Task: estimate the MACE-MPA-0 (machine-learned potential) result for Hf2ZrC2N [P3m1].
Answer: bulk modulus 272 GPa

Q: What does DFT-r2SCAN give for the (110) face of Fe3Ni7 intermetallic [C2/m] (13.4 Å slab)?
A: The surface energy is 2.63 J/m2.